DFT results

Task: estimate the r²SCAN result for Ta3B4 in Immm (T/K = 300) (remark: metallic, and in good metals electrons carry most of the heat; the lattice part leaves out scattering by electrons, so may be too high).
Answer: electronic contribution to the thermal conductivity at room temperature (Wiedemann–Franz law) 76 W/mK, lattice thermal conductivity 57 W/mK, lattice thermal conductivity κ_l in the absence of isotopic disorder 58 W/mK, lattice thermal conductivity at a crystallite size of 100 nm 24 W/mK, lattice component of thermal diffusivity 20 mm²/s, constant-volume heat capacity 2.84 MJ/(m³ K) and heat-capacity-weighted anharmonic phonon linewidth as a percentage of frequency 0.44